Computed values

- fluorite-type NiSi₂, (100) surface, terminated by a half layer of Ni, with 2 Si beneath: r²SCAN surface energy 1.49 J/m2